KBiO2 (R-3m) by SevenNet-l3i5 (machine-learned potential) -> elastic constant C44 22.57 GPa, Poisson's ratio (Hill average) 0.276, longitudinal speed of sound in a polycrystal 4.022 km/s, transverse speed of sound in a polycrystal 2.236 km/s, elastic Debye temperature 282.9 K
Ti2CN (R-3m), +2.25% shear strain between [0001] and [11-20] by GFN1-xTB (tight binding) -> energy relative to the unstrained cell 1.755 meV/atom, shear stress 2.619 GPa
A-type Y2O3 (P-3m1) by PBE0 -> calculated smallest direct gap 6.919 eV [expt.: Y2O3 (Ia-3): band gap = 5.5 eV]
BiSbS3 (C2), +2.4% biaxial strain in the (100) plane by HSE06 -> calculated smallest direct gap 2.174 eV
NbTaK2O6 (Fm-3m) by PBE -> lattice constant a 8.048 Å, density 5.710 g/cm³, mean distance to the nearest neighbour 2.177 Å, shortest distance from K to its first shell of neighbours 2.845 Å, longest distance from K to its first shell of neighbours 2.845 Å
HgZn2S2Se (P3m1) by vdW-DF -> lowest optical phonon at the zone centre (negative if imaginary) 29.74 cm⁻¹
GaPdV (Amm2) by PBE -> lattice constant a 8.048 Å, lattice constant b 4.363 Å, lattice constant c 7.629 Å
PtPdSe4 (P2/m) by rev-vdW-DF2 -> mean distance from the Se site to its 3 nearest neighbours 2.541 Å